Relaxed structures from a DFT study of a Ga vacancy near the interface of SiO2 on GaN(1-100)

They can include metastable forms and reference structures, such as a clean host or a free molecule. Learned potentials proposed many of the starting structures, and made any amorphous part.

A periodic cell (Ga79H4N80O70Si35, charge -1), relaxed in r2SCAN:
268
Lattice="12.7344 0 0 0 10.3688 0 -0.7418 0.9081 25.2844" pbc="T T T"
N 10.902 4.695 0.391
Ga 10.916 2.721 0.592
N 1.434 4.751 0.601
N 4.591 4.838 0.627
Ga 1.405 8.04 0.61
N 10.863 9.877 0.64
N 1.481 10.029 0.594
Ga 1.41 2.801 0.682
N 7.712 4.601 0.668
Ga 10.944 7.923 0.656
Ga 7.756 8.001 0.706
Ga 4.608 2.88 0.812
Ga 4.566 8.053 0.817
N 4.634 10.011 0.834
N 7.707 9.971 0.906
Ga 7.755 2.698 0.956
Ga 12.512 5.419 1.439
Ga 12.532 0.234 1.494
N 12.52 2.175 1.559
Ga 9.362 5.347 1.559
Ga 2.971 5.471 1.592
N 9.357 7.298 1.626
N 12.567 7.375 1.573
Ga 9.361 0.19 1.731
Ga 2.995 0.283 1.698
N 9.424 2.125 1.72
N 2.99 2.234 1.685
Ga 6.193 5.41 1.664
N 2.933 7.417 1.675
N 6.173 7.357 1.692
Ga 6.163 0.262 1.847
N 6.128 2.201 1.84
N -0.059 4.735 3.21
N 9.176 4.683 3.321
Ga 12.495 2.852 3.409
N 2.984 4.812 3.436
Ga 12.539 7.978 3.424
N 12.547 9.973 3.364
Ga 9.382 2.828 3.522
Ga 2.962 2.861 3.506
N 6.143 4.795 3.507
Ga 9.382 7.906 3.483
Ga 2.95 8.02 3.506
Ga 6.175 7.986 3.532
N 9.352 9.905 3.529
N 2.974 9.979 3.502
Ga 6.163 2.849 3.617
N 6.154 9.937 3.617
Ga 1.308 5.432 4.332
Ga 10.971 0.192 4.383
Ga 1.354 0.251 4.368
N 1.357 2.202 4.381
N 10.965 2.163 4.409
Ga 4.546 5.444 4.409
Ga 7.807 5.408 4.404
N 1.373 7.38 4.418
N 4.549 7.387 4.433
N 7.77 7.353 4.434
N 10.993 7.538 4.411
Ga 4.546 0.245 4.46
Ga 7.78 0.211 4.461
N 4.538 2.199 4.46
N 7.775 2.16 4.463
Ga 1.353 2.841 6.213
Ga 10.933 2.853 6.222
N 1.359 4.795 6.192
N 4.552 4.795 6.249
Ga 1.367 8.017 6.248
Ga 10.96 7.985 6.241
N 1.367 9.973 6.216
N 10.949 9.968 6.245
Ga 4.549 2.842 6.274
Ga 7.769 2.824 6.274
N 7.75 4.778 6.25
Ga 4.546 8.017 6.271
Ga 7.764 8 6.264
N 7.756 9.95 6.289
N 4.544 9.967 6.281
N 10.918 4.734 6.405
N 2.945 2.197 7.149
Ga 2.938 5.433 7.135
Ga 12.502 5.431 7.135
N 6.155 2.193 7.172
N 9.349 2.179 7.192
N 12.519 2.188 7.158
Ga 6.161 5.424 7.155
Ga 9.351 5.419 7.166
N -0.188 7.382 7.223
N 2.951 7.387 7.209
N 6.145 7.375 7.178
N 9.361 7.373 7.177
Ga -0.209 10.607 7.16
Ga 2.943 10.612 7.16
Ga 6.15 10.606 7.164
Ga 9.361 10.601 7.164
Ga -0.231 2.846 8.971
Ga 2.952 2.84 8.965
Ga 6.161 2.841 8.994
Ga 9.338 2.84 9.015
N -0.212 4.799 9.018
N 2.948 4.798 8.979
N 6.159 4.794 9.005
N 9.326 4.787 9.039
Ga 6.139 8.017 9.009
Ga 9.365 8.015 8.994
N -0.208 9.966 9.002
N 2.95 9.973 8.996
N 6.139 9.967 8.994
N 9.347 9.97 9.006
Ga -0.183 8.017 9.062
Ga 2.951 8.027 9.058
N 1.363 2.18 9.865
N 4.557 2.187 9.87
N 10.929 2.203 9.945
Ga 4.549 5.443 9.878
Ga 10.924 5.41 9.948
Ga 1.368 5.459 9.918
N 7.755 7.363 9.876
Ga 1.373 10.585 9.938
Ga 4.544 10.596 9.909
Ga 7.733 10.626 9.879
Ga 10.942 10.613 9.911
N 7.734 2.211 9.961
Ga 7.752 5.41 9.951
N 4.544 7.393 9.99
N 10.949 7.367 9.961
N 1.401 7.403 10.094
Ga 1.37 2.874 11.636
Ga 4.543 2.851 11.662
N 1.357 4.836 11.734
N 4.553 4.808 11.689
Ga 7.766 8.039 11.653
N 4.524 9.962 11.735
N 7.715 9.983 11.685
N 10.943 9.957 11.734
Ga 7.708 2.837 11.814
Ga 10.934 2.852 11.774
N 7.773 4.779 11.818
N 10.901 4.799 11.814
Ga 4.568 8.027 11.849
Ga 10.951 8.007 11.774
N 1.38 9.937 11.768
Ga 1.405 8.016 12.016
N 2.943 2.231 12.526
N -0.169 2.151 12.617
N 9.332 2.152 12.649
N 6.243 7.339 12.625
Ga 9.32 10.588 12.598
N 6.08 2.145 12.724
Ga 2.977 5.415 12.665
Ga 6.136 5.381 12.665
N 9.315 7.425 12.661
Ga -0.209 10.549 12.697
Ga 2.954 10.618 12.723
Ga 6.127 10.55 12.67
Ga -0.222 5.37 12.757
Ga 9.336 5.441 12.811
N -0.248 7.325 12.917
N 3.097 7.371 13.123
H 9.361 2.43 13.632
Si 0.03 2.763 14.245
Si 2.888 2.864 14.168
O 5.974 4.414 14.2
O 2.882 4.451 14.171
O 6.089 9.547 14.202
O 9.163 9.781 14.201
H 2.88 10.291 14.201
Si 5.748 2.839 14.326
O -0.197 4.345 14.267
Si 6.369 7.974 14.267
Si 9.215 8.185 14.264
O -0.231 9.621 14.281
Si 12.146 8.079 14.518
O 9.458 5.032 14.592
O 1.5 2.302 14.79
O 4.267 2.352 14.831
Si 3.628 7.482 14.894
O 7.826 7.608 14.905
O 5.209 7.088 14.969
O 10.602 7.757 14.955
O 11.642 1.925 15.056
O 6.679 2.149 15.419
O 3.672 8.921 15.691
O 0.165 7.384 15.762
O 2.85 6.449 15.862
Si 9.356 4.713 16.163
O 7.895 4.139 16.523
Si 11.366 2.296 16.599
O 10.377 3.541 16.61
Si 7.269 2.697 16.812
O 8.255 1.479 17.131
O 9.616 5.885 17.243
O 0.036 2.725 17.26
Si 3.897 9.173 17.292
O 10.782 1.036 17.422
Si 0.098 7.599 17.379
Si 2.785 6.424 17.492
O 0.404 9.178 17.57
O 2.802 10.31 17.669
O 1.243 6.599 17.948
O 6.28 2.932 18.049
O 3.63 7.72 17.978
O 5.294 9.635 17.997
Si 9.359 1.078 18.196
O 3.419 5.106 18.176
O 11.479 7.308 18.193
Si 1.438 9.999 18.488
Si 10.12 6.544 18.624
Si 0.425 2.515 18.813
O 9.025 10.022 18.796
O 0.81 0.977 19.074
O 1.633 3.482 19.127
O 8.936 7.511 19.14
O 9.395 2.237 19.328
O 4.138 2.795 19.366
Si 3.102 4.023 19.351
Si 5.726 2.556 19.509
Si 5.63 9.846 19.6
O 11.931 2.947 19.746
O 1.824 9.009 19.678
O 6.04 1.018 19.846
Si 8.556 8.902 19.845
O 10.439 5.598 19.923
O 6.94 8.981 20.048
Si 10.584 2.392 20.424
O 4.309 9.549 20.51
O 6.377 3.434 20.709
O 3.147 4.654 20.827
Si 2.911 8.762 20.828
O 10.897 0.905 20.938
O 3.294 7.213 20.872
O 8.164 5.331 21.136
O 5.479 5.838 21.21
O 9.43 9.097 21.209
Si 9.765 5.083 21.319
O 10.081 3.497 21.48
Si 6.687 4.794 21.526
Si 3.881 5.889 21.528
O 12.07 8.987 21.768
Si 10.723 9.909 21.792
O 2.073 9.133 22.145
O 10.361 5.772 22.688
Si 0.592 9.289 22.792
O 6.69 4.658 23.142
O 3.473 5.815 23.101
O 0.335 10.878 23.105
O 10.541 10.43 23.299
O 2.648 0.883 23.841
O 8.22 11.037 23.824
O 8.271 6.577 23.899
O 5.44 11.072 23.889
Si 9.875 6.459 24.094
O 5.636 6.811 24.091
Si 6.899 5.836 24.234
O 0.555 8.429 24.152
Si 9.754 1.029 24.29
Si 1.114 1.286 24.263
O 10.099 2.594 24.352
O 0.81 2.85 24.361
Si 4.051 6.627 24.37
O 10.423 7.928 24.354
Si 4.044 1.299 24.51
O 4.084 2.896 24.549
O 3.497 8.112 24.521
H 7.052 8.708 24.481
Si 6.873 1.166 24.555
O 6.962 2.739 24.671
H 0.755 5.981 24.916

A periodic cell (Ga79H4N80O70Si35, charge +1), relaxed in r2SCAN:
268
Lattice="12.7344 0 0 0 10.3688 0 -0.7418 0.9081 25.2844" pbc="T T T"
N 10.905 4.757 0.34
Ga 10.912 2.794 0.584
Ga 10.938 8.026 0.572
Ga 1.412 8.11 0.578
Ga 7.721 8.085 0.643
N 10.856 9.974 0.634
N 1.46 10.1 0.608
Ga 1.401 2.844 0.721
N 7.751 4.664 0.723
N 1.371 4.798 0.721
N 4.572 4.89 0.672
Ga 4.597 2.935 0.831
Ga 4.554 8.106 0.8
N 4.627 10.063 0.83
N 7.712 10.051 0.904
Ga 7.747 2.755 0.987
Ga 12.421 5.517 1.4
Ga 12.517 0.295 1.505
Ga 9.402 5.452 1.466
N 9.343 7.383 1.538
N 12.547 7.448 1.518
N 12.496 2.266 1.621
Ga 2.957 5.534 1.619
Ga 2.99 0.326 1.697
Ga 9.36 0.268 1.728
N 2.983 2.277 1.701
Ga 6.196 5.48 1.66
N 6.172 7.421 1.677
N 2.918 7.474 1.672
Ga 6.155 0.311 1.839
N 9.434 2.235 1.77
N 6.121 2.251 1.851
N 9.668 4.966 3.42
N 12.198 4.98 3.36
Ga 9.35 7.953 3.385
Ga 12.531 7.991 3.358
N 12.504 9.971 3.376
Ga 2.952 2.887 3.519
Ga 12.441 2.902 3.46
N 2.904 4.85 3.464
N 6.228 4.842 3.513
Ga 6.165 8.031 3.516
Ga 2.939 8.058 3.501
N 9.383 9.922 3.519
N 2.959 10.018 3.506
Ga 6.17 2.886 3.625
Ga 9.45 2.91 3.562
N 6.162 9.983 3.613
N 10.954 5.482 4.105
N 10.95 7.086 4.219
Ga 7.798 0.242 4.445
Ga 10.966 0.248 4.401
Ga 1.334 0.267 4.367
N 7.825 2.232 4.434
N 1.316 2.25 4.37
Ga 1.262 5.477 4.381
Ga 4.552 5.462 4.406
Ga 7.865 5.47 4.424
N 1.332 7.407 4.394
N 4.543 7.405 4.409
N 7.789 7.392 4.396
Ga 4.544 0.272 4.46
N 4.54 2.233 4.455
N 10.967 2.239 4.508
Ga 1.342 2.816 6.23
N 1.281 4.774 6.196
N 4.559 4.798 6.234
N 7.843 4.768 6.231
Ga 10.956 7.877 6.172
Ga 1.353 8.003 6.246
Ga 7.778 7.992 6.25
N 10.954 9.86 6.183
N 1.358 9.964 6.203
Ga 4.552 2.841 6.28
Ga 7.786 2.811 6.281
Ga 10.937 2.921 6.345
Ga 4.548 8.013 6.261
N 7.773 9.949 6.262
N 4.546 9.965 6.266
N 2.942 2.185 7.136
Ga 2.925 5.419 7.136
Ga 6.192 5.413 7.147
N 9.388 7.286 7.126
N 6.162 7.362 7.144
N 6.17 2.184 7.151
N 9.364 2.154 7.206
N 12.51 2.157 7.179
Ga 9.469 5.318 7.186
Ga 12.41 5.331 7.182
N 12.512 7.297 7.172
N 2.941 7.37 7.179
Ga 2.944 10.595 7.16
Ga 6.157 10.59 7.157
Ga 9.383 10.557 7.151
Ga 12.51 10.559 7.152
Ga -0.223 2.785 9.019
Ga 2.955 2.807 8.971
Ga 6.169 2.81 8.994
N -0.223 4.741 9.028
N 9.355 4.733 9.034
N 2.946 4.766 8.956
N 6.176 4.764 8.975
Ga -0.19 7.965 9.049
Ga 6.146 7.988 8.999
Ga 9.384 7.961 8.976
N -0.209 9.915 8.976
N 2.954 9.942 8.979
N 6.146 9.937 8.97
N 9.36 9.919 8.974
Ga 9.341 2.784 9.059
Ga 2.953 7.998 9.051
N 7.769 7.324 9.842
N 1.375 2.134 9.87
N 4.564 2.156 9.856
Ga 1.373 5.422 9.918
Ga 4.556 5.41 9.865
Ga 7.764 5.372 9.943
N 10.953 7.318 9.949
Ga 1.377 10.538 9.936
Ga 4.55 10.563 9.904
Ga 7.74 10.581 9.871
Ga 10.946 10.558 9.915
N 10.932 2.147 9.962
N 7.733 2.168 9.958
Ga 10.93 5.364 9.99
N 4.55 7.36 9.962
N 1.397 7.366 10.063
Ga 7.777 7.996 11.638
Ga 1.378 2.833 11.651
Ga 4.55 2.811 11.664
N 1.363 4.797 11.722
N 4.558 4.77 11.665
N 4.53 9.924 11.717
N 7.724 9.94 11.665
N 10.949 9.911 11.725
Ga 7.709 2.796 11.826
Ga 10.94 2.805 11.805
N 7.782 4.738 11.795
N 10.907 4.752 11.826
Ga 4.573 7.99 11.842
Ga 10.96 7.964 11.778
N 1.384 9.895 11.754
Ga 1.413 7.978 12.022
N 2.952 2.19 12.523
N -0.162 2.11 12.624
N 6.25 7.299 12.598
N 9.321 7.382 12.643
Ga 9.324 10.543 12.596
N 6.086 2.103 12.72
N 9.331 2.107 12.653
Ga 6.141 5.344 12.65
Ga 2.986 5.38 12.661
Ga -0.202 10.511 12.697
Ga 6.134 10.511 12.661
Ga 2.961 10.578 12.719
Ga -0.21 5.333 12.768
Ga 9.336 5.403 12.816
N -0.24 7.287 12.906
N 3.1 7.336 13.105
H 9.354 2.375 13.64
Si 2.896 2.825 14.171
O 2.889 4.413 14.159
O 5.978 4.375 14.176
O 6.096 9.502 14.181
O 9.161 9.734 14.19
H 2.882 10.231 14.191
Si 0.039 2.724 14.261
Si 5.754 2.802 14.33
O -0.176 4.308 14.267
Si 6.374 7.929 14.25
Si 9.219 8.139 14.256
O -0.229 9.584 14.269
Si 12.154 8.043 14.516
O 9.455 4.999 14.584
O 1.511 2.257 14.789
O 4.274 2.31 14.824
O 5.21 7.041 14.936
Si 3.635 7.454 14.9
O 7.829 7.556 14.883
O 10.609 7.71 14.935
O 11.64 1.905 15.067
O 6.68 2.126 15.429
O 3.699 8.894 15.688
O 0.179 7.356 15.754
O 2.858 6.423 15.864
Si 9.348 4.702 16.163
O 7.89 4.123 16.516
Si 11.366 2.296 16.611
O 10.384 3.547 16.614
Si 7.262 2.687 16.826
O 8.242 1.466 17.146
O 9.589 5.898 17.22
O 0.04 2.724 17.263
Si 3.906 9.161 17.295
O 10.778 1.041 17.435
Si 0.107 7.584 17.373
Si 2.792 6.41 17.5
O 0.411 9.164 17.555
O 2.804 10.294 17.657
O 1.249 6.587 17.95
O 3.639 7.707 17.981
O 5.3 9.634 18.001
O 6.278 2.942 18.065
Si 9.356 1.091 18.21
O 3.426 5.097 18.191
O 11.477 7.299 18.168
Si 1.438 9.989 18.476
Si 10.11 6.555 18.596
Si 0.43 2.506 18.816
O 9.037 10.047 18.843
O 0.806 0.963 19.068
O 1.643 3.463 19.141
O 8.946 7.53 19.14
O 9.392 2.274 19.32
O 4.148 2.807 19.417
Si 3.101 4.025 19.372
Si 5.736 2.564 19.53
Si 5.638 9.855 19.6
O 1.825 8.998 19.672
O 11.94 2.946 19.755
O 6.056 1.025 19.857
O 10.425 5.594 19.887
Si 8.555 8.909 19.86
O 6.94 8.983 20.061
Si 10.577 2.421 20.417
O 4.312 9.566 20.508
O 6.386 3.443 20.739
O 3.119 4.681 20.842
Si 2.91 8.798 20.83
O 10.858 0.936 20.957
O 3.276 7.25 20.955
O 8.149 5.369 21.133
O 5.461 5.851 21.242
O 9.42 9.097 21.242
Si 9.749 5.103 21.28
O 10.072 3.525 21.48
Si 6.682 4.818 21.531
Si 3.862 5.902 21.55
O 12.065 9.039 21.778
Si 10.702 9.938 21.796
O 2.074 9.239 22.136
O 10.336 5.821 22.649
Si 0.594 9.359 22.776
O 3.482 5.809 23.14
O 0.313 10.943 23.121
O 6.716 4.714 23.163
O 10.53 10.472 23.316
O 8.218 11.126 23.816
O 2.627 0.977 23.859
O 8.262 6.672 23.941
O 5.439 11.166 23.894
Si 9.874 6.527 24.03
O 0.568 8.489 24.139
O 5.63 6.837 24.174
Si 9.755 1.114 24.266
Si 1.089 1.363 24.264
Si 6.91 5.882 24.251
O 10.449 7.981 24.314
O 10.111 2.676 24.356
O 0.762 2.923 24.393
Si 4.034 6.654 24.386
H 6.973 8.822 24.416
Si 6.874 1.255 24.547
Si 4.035 1.376 24.508
O 3.479 8.14 24.524
O 4.09 2.971 24.568
O 6.998 2.823 24.698
H 0.664 6.035 25.033

A periodic cell (Ga79H4N80O70Si35, charge +1), relaxed in r2SCAN:
268
Lattice="12.7344 0 0 0 10.3688 0 -0.7418 0.9081 25.2844" pbc="T T T"
N 10.902 4.697 0.398
Ga 10.915 2.723 0.58
N 1.427 4.754 0.61
N 4.588 4.843 0.625
Ga 10.944 7.932 0.636
Ga 1.407 8.046 0.592
N 10.863 9.884 0.638
N 1.476 10.034 0.593
Ga 1.412 2.801 0.67
N 7.711 4.607 0.673
Ga 7.747 8.014 0.687
Ga 4.604 2.887 0.797
Ga 4.562 8.063 0.8
N 4.632 10.017 0.828
Ga 7.746 2.703 0.943
N 7.707 9.982 0.902
Ga 12.502 5.427 1.423
Ga 12.531 0.232 1.476
Ga 9.354 5.363 1.525
N 12.52 2.18 1.566
Ga 6.186 5.425 1.644
Ga 2.975 5.483 1.576
N 9.353 7.31 1.616
N 12.562 7.379 1.575
Ga 9.361 0.196 1.714
Ga 2.994 0.287 1.685
N 9.421 2.137 1.724
N 2.989 2.24 1.68
N 2.93 7.425 1.672
N 6.171 7.369 1.686
Ga 6.159 0.268 1.834
N 6.124 2.208 1.835
N -0.053 4.734 3.221
N 9.183 4.709 3.321
Ga 12.505 2.838 3.404
N 2.984 4.815 3.429
Ga 12.546 7.983 3.41
N 12.538 9.982 3.369
Ga 9.379 2.834 3.517
Ga 2.966 2.86 3.495
N 6.148 4.801 3.497
Ga 9.356 7.924 3.459
Ga 2.95 8.029 3.495
Ga 6.165 8 3.519
N 9.354 9.92 3.527
N 2.974 9.988 3.499
Ga 6.157 2.853 3.606
N 6.154 9.949 3.611
Ga 1.326 5.443 4.343
Ga 1.36 0.249 4.37
Ga 10.968 0.203 4.385
N 1.358 2.207 4.381
N 10.965 2.179 4.415
Ga 7.793 5.43 4.408
Ga 4.548 5.457 4.412
N 1.369 7.388 4.417
N 4.546 7.395 4.43
N 7.764 7.367 4.43
N 10.974 7.571 4.407
Ga 7.772 0.219 4.459
Ga 4.545 0.252 4.457
N 4.539 2.207 4.459
N 7.779 2.176 4.458
Ga 1.363 2.842 6.218
Ga 10.937 2.843 6.238
N 1.367 4.799 6.192
N 4.558 4.801 6.242
N 7.756 4.787 6.245
N 1.371 9.98 6.216
N 10.952 9.973 6.243
Ga 4.553 2.848 6.274
Ga 7.766 2.831 6.277
Ga 1.375 8.027 6.252
Ga 4.549 8.026 6.271
Ga 7.758 8.014 6.265
Ga 10.958 7.997 6.261
N 4.546 9.975 6.277
N 7.757 9.961 6.285
N 10.932 4.739 6.425
N 2.95 2.202 7.148
Ga -0.202 5.447 7.146
Ga 2.952 5.441 7.141
N -0.209 2.19 7.159
N 6.16 2.2 7.169
N 9.351 2.186 7.19
Ga 6.159 5.433 7.161
Ga 9.338 5.438 7.17
N -0.186 7.391 7.22
N 2.954 7.392 7.206
N 6.147 7.382 7.175
N 9.359 7.382 7.174
Ga -0.199 10.607 7.168
Ga 2.95 10.616 7.167
Ga 6.148 10.612 7.169
Ga 9.355 10.604 7.172
Ga -0.23 2.841 8.986
Ga 2.958 2.843 8.972
Ga 6.163 2.845 9
Ga 9.34 2.837 9.029
N -0.214 4.796 9.01
N 2.952 4.8 8.974
N 6.163 4.797 8.999
N 9.338 4.787 9.027
Ga 6.141 8.022 9.015
Ga 9.366 8.021 9.006
N -0.206 9.971 9.003
N 2.953 9.976 8.997
N 6.142 9.97 8.991
N 9.35 9.976 9.003
Ga -0.179 8.022 9.075
Ga 2.956 8.031 9.065
N 1.367 2.181 9.862
N 4.561 2.189 9.868
N 10.931 2.205 9.945
Ga 4.554 5.447 9.884
Ga 1.38 5.465 9.92
N 7.758 7.364 9.873
Ga 1.378 10.587 9.945
Ga 4.548 10.599 9.914
Ga 7.733 10.628 9.887
Ga 10.942 10.614 9.923
N 7.737 2.214 9.958
Ga 7.75 5.414 9.956
Ga 10.927 5.418 9.961
N 4.547 7.395 9.986
N 10.952 7.37 9.96
N 1.403 7.405 10.09
Ga 1.367 2.87 11.643
Ga 4.548 2.85 11.67
N 1.354 4.83 11.724
N 4.555 4.806 11.685
Ga 7.769 8.038 11.661
N 4.528 9.96 11.735
N 7.718 9.983 11.684
N 10.943 9.955 11.735
Ga 7.708 2.837 11.825
Ga 10.935 2.851 11.787
N 7.778 4.778 11.809
N 10.903 4.798 11.808
Ga 10.953 8.005 11.787
N 1.382 9.935 11.772
Ga 4.57 8.025 11.857
Ga 1.409 8.013 12.034
N 2.943 2.224 12.519
N -0.17 2.147 12.614
N 6.244 7.337 12.621
Ga 9.321 10.587 12.609
N 6.081 2.143 12.721
N 9.332 2.151 12.651
Ga 2.981 5.418 12.664
Ga 6.138 5.383 12.668
N 9.316 7.423 12.66
Ga -0.211 10.549 12.708
Ga 2.959 10.621 12.714
Ga 6.133 10.55 12.678
Ga -0.22 5.371 12.765
Ga 9.337 5.442 12.823
N -0.246 7.322 12.916
N 3.094 7.369 13.113
H 9.362 2.428 13.635
Si 2.882 2.859 14.169
O 2.864 4.446 14.158
O 5.975 4.409 14.191
O 6.085 9.54 14.198
O 9.156 9.777 14.202
H 2.896 10.272 14.199
Si 0.025 2.754 14.252
Si 5.75 2.835 14.334
O -0.193 4.338 14.261
Si 6.367 7.968 14.272
Si 9.214 8.181 14.272
O -0.22 9.613 14.278
Si 12.15 8.074 14.53
O 9.471 5.02 14.587
O 1.498 2.284 14.781
O 4.263 2.35 14.821
Si 3.623 7.478 14.903
O 7.825 7.598 14.901
O 11.634 1.916 15.049
O 5.203 7.078 14.957
O 10.604 7.754 14.951
O 6.671 2.134 15.42
O 3.67 8.924 15.68
O 0.169 7.374 15.763
O 2.845 6.44 15.857
Si 9.361 4.7 16.163
O 7.9 4.117 16.498
Si 11.365 2.281 16.601
O 10.389 3.536 16.608
Si 7.273 2.681 16.815
O 8.252 1.458 17.123
O 0.044 2.7 17.25
O 9.606 5.878 17.237
Si 3.892 9.175 17.293
O 10.779 1.02 17.416
Si 0.096 7.59 17.385
Si 2.784 6.415 17.494
O 0.398 9.17 17.567
O 2.791 10.305 17.66
O 1.242 6.59 17.949
O 3.63 7.716 17.965
O 5.289 9.636 17.994
O 6.293 2.931 18.054
Si 9.356 1.061 18.193
O 3.422 5.098 18.172
O 11.473 7.296 18.186
Si 1.43 9.993 18.486
Si 10.114 6.535 18.619
Si 0.426 2.505 18.808
O 9.029 10.007 18.8
O 0.806 0.967 19.082
O 1.632 3.474 19.122
O 8.931 7.497 19.145
O 9.391 2.225 19.322
Si 3.103 4.011 19.344
O 4.141 2.785 19.359
Si 5.728 2.548 19.509
Si 5.63 9.842 19.597
O 11.926 2.938 19.733
O 1.82 8.998 19.673
O 6.045 1.012 19.849
Si 8.549 8.889 19.844
O 10.438 5.585 19.916
O 6.935 8.971 20.047
Si 10.582 2.384 20.413
O 4.307 9.544 20.508
O 6.371 3.428 20.716
O 3.153 4.643 20.822
Si 2.91 8.76 20.82
O 10.892 0.902 20.946
O 3.286 7.209 20.88
O 8.164 5.329 21.145
O 5.481 5.843 21.215
O 9.421 9.085 21.215
Si 9.764 5.069 21.306
O 10.079 3.485 21.478
Si 6.685 4.793 21.518
Si 3.881 5.882 21.514
O 12.065 8.977 21.767
Si 10.716 9.899 21.781
O 2.073 9.136 22.143
O 10.355 5.758 22.688
Si 0.589 9.282 22.778
O 6.69 4.67 23.146
O 3.485 5.804 23.098
O 0.326 10.871 23.106
O 10.541 10.412 23.302
O 2.644 0.892 23.841
O 8.223 11.039 23.822
O 8.274 6.6 23.928
O 5.442 11.076 23.888
Si 9.881 6.46 24.075
O 5.639 6.83 24.119
O 0.553 8.424 24.148
Si 1.108 1.289 24.246
Si 6.9 5.848 24.222
Si 9.76 1.029 24.271
O 10.108 2.593 24.355
O 0.798 2.852 24.358
Si 4.047 6.632 24.353
O 10.448 7.917 24.36
Si 6.875 1.173 24.54
Si 4.044 1.307 24.496
O 4.093 2.902 24.544
O 3.481 8.11 24.519
H 7.056 8.725 24.464
O 6.976 2.746 24.666
H 0.733 5.991 24.925
